DFT results

formula	symmetry	system	method	displacement of Zr from the lattice site [Å]
wurtzite GaN	P63mc	Zr on Ga's site, charge +1	r²SCAN	0.05